* amorphous InGaZnO4 (cooled at 270 K/ps), 12 O atoms (those within 4 Å of the defect) at an O vacancy holding one H (charge -1; as H on metal; the missing O was bonded to 2 In and 2 Zn; nearest metals Zn at 1.9 Å, In at 2.0 Å, In at 2.5 Å, Zn at 2.8 Å and In at 3.5 Å): r2SCAN (remark: not checked against measurements; a learned potential made the glass; metals trap two of the electrons, and in HSE06 such forms are almost never as stable as charge +1; includes a lasting rearrangement of the glass; without the cell's charged background, about 0.2 eV higher per unit of positive charge) mean initial-state ΔEB(O 1s) relative to the same atoms with no defect -0.11 eV